[r2SCAN] NbPd2Pt (space group I4/mmm): formation energy = -0.5 eV per atom